Formula	Symmetry	System	Method	Remark	Result	measured
Ca2OsBiO6	R-3, no. 148	-	LDA	-	calculated band gap 0.00 eV	-
Ni4FeGa5	P4/mmm, no. 123	lattice fixed to that of Ru4FeGa5	PBEsol	-	density of states within about 0.2 eV of the Fermi level 0.559 states/eV per atom	-
Hf2OsIn	P4/mmm, no. 123	-	SG4	-	elastic constant C44 46.60 GPa; Poisson's ratio (Hill average) 0.314; longitudinal speed of sound in a polycrystal 3.869 km/s; transverse speed of sound in a polycrystal 2.014 km/s; elastic Debye temperature 250.7 K	-
CsInS2	R-3m, no. 166	-	WC	doubtful	hole mass (harmonic mean over directions) 0.701 m_e	-
SrCa5Te6	C2/m, no. 12	-	mBJ	-	hole mass (harmonic mean over directions) 0.405 m_e	-
Nb2MoAl12	Cm, no. 8	+0.5% axial strain in the [010] direction	PBEsol	-	calculated band gap 0.00 eV	-
MnCr3Te4	P-42m, no. 111	-	PBEsol	-	density of states within about 0.2 eV of the Fermi level 0.974 states/eV per atom; spin polarisation near the Fermi level 18.95 %; largest spin moment on one atom 3.344 μB; orbital moment of the most magnetic element 0.034 μB	-
SrSnSb2O8	C2/m	-	HSE06	-	calculated smallest direct gap 3.409 eV	-
MnRu2Ga	R-3m, no. 166	(10-10) plane strained biaxially by +1.5%, remaining dimensions unchanged	HSE12s	-	calculated band gap 0.00 eV	-
Heusler Co2FeGe	Fm-3m, no. 225	-	HSE06	-	density of states within about 0.2 eV of the Fermi level 0.117 states/eV per atom; spin polarisation near the Fermi level 99.88 %; shear modulus (Hill average) 105.5 GPa; Young's modulus (Hill average) 268.7 GPa; elastic constant C11 292.4 GPa; elastic constant C12 149.3 GPa	-
tin(II) bromide	Pnma, no. 62	-	DD-r2SCANH	-	calculated band gap 3.60 eV	band gap 3.4 eV
Au3Ag	I4/mmm, no. 139	-	HSE06	-	volume 17.6 Å³ per atom	-
2H-WSe2	P63/mmc	+3.38% shear strain between [11-20] and [1-100]	TASK	doubtful	mean electron effective mass 0.55 electron masses	-
K3TeO3F3	R3, no. 146	-	r2SCAN	-	elastic constant C33 42.01 GPa; elastic constant C44 20.76 GPa; Poisson's ratio (Hill average) 0.303; longitudinal speed of sound in a polycrystal 4.235 km/s; transverse speed of sound in a polycrystal 2.252 km/s; elastic Debye temperature 291.0 K	-
V3HfSSe7	Cm, no. 8	-	HSE06	-	net magnetic moment 0.28 μB per atom	-
BaCaPBr	R-3m, no. 166	-	PBEsol	without LO-TO splitting	highest zone-center phonon frequency 257 cm⁻¹	-
AsAt3	R-3, no. 148	-	rev-vdW-DF2	-	calculated smallest direct gap 1.478 eV	-
BaPbO2	P4/mmm, no. 123	lattice fixed to that of BaCaO2	HISS	-	calculated smallest direct gap 1.278 eV; shear modulus (Hill average) 47.93 GPa; Young's modulus (Hill average) 127.6 GPa; elastic constant C11 183.4 GPa; elastic constant C12 121.4 GPa; elastic constant C13 73.15 GPa	-
CaHfN2	R-3m, no. 166	ordered P2/m structure	PET-OMat-S (machine-learned potential)	-	volume 13.1 Å³ per atom	-
AgInBi	R3m, no. 160	-	PET-OMAD-S (machine-learned potential)	-	elastic constant C44 6.05 GPa; Poisson's ratio (Hill average) 0.438; longitudinal speed of sound in a polycrystal 2.701 km/s; transverse speed of sound in a polycrystal 0.899 km/s; elastic Debye temperature 105.3 K	-
V2Fe	P-3m1, no. 164	-	MS2	-	calculated band gap 0.00 eV	-
Rb2FeSe2	Ibam, no. 72	-	r2SCAN	-	formation energy -1.05 eV per atom	-
Mg2MnIBr5	Cm, no. 8	FM state	LDA	-	net magnetic moment 0.56 μB per atom	-
Ba2PbGeO6	P4/mmm, no. 123	-	r2SCAN	-	volume 14.2 Å³ per atom	-
SrCaFeGeO6	I-4m2	-	PBEsol+DMFT	-	largest lasting moment of a d shell in the paramagnet 3.726 μB; largest instantaneous moment of a d shell 3.889 μB	-
RuPt6Ni	P4/mmm, no. 123	-	HSE06	-	density of states within about 0.2 eV of the Fermi level 0.434 states/eV per atom; spin polarisation near the Fermi level -20.73 %; largest spin moment on one atom 2.653 μB	-
trigonal potassium hexafluorogermanate	-	biaxial ε∥ = -1.2%, (0001) plane	PBEsol	-	lowest optical phonon at the zone centre (negative if imaginary) 76.94 cm⁻¹; mean electronic relative permittivity 2.118; long-wavelength refractive index (mean over directions) 1.455; birefringence (extraordinary less ordinary index) -0.013	unstrained K2GeF6 (P-3m1): refractive index 1.381 (at 589 nm, least principal value)
Mg2Fe10As3P	C2	-	PBEsol	-	mean distance from the Fe site to its first shell of neighbours 2.492 Å	-
Sn2C3Si3	Amm2, no. 38	-	r2SCAN	-	volume 15.2 Å³ per atom	-
La2Mo4O15	P2_1/c, no. 14	biaxial ε∥ = -0.5%, (001) plane	HSE06	-	calculated band gap 4.68 eV	-
MgZn4STe4	I-4m2	+4.5% uniaxial strain along [110]	PBEsol	-	hole mass (harmonic mean over directions) 0.236 m_e; energy relative to the unstrained cell 6.728 meV/atom; uniaxial stress, positive in tension 1.901 GPa	-
MoCo4Pt	F-43m	-	PBEsol+DMFT	-	largest lasting moment of a d shell in the paramagnet 0.490 μB; largest instantaneous moment of a d shell 1.799 μB; mass enhancement of the quasiparticles 1.679	-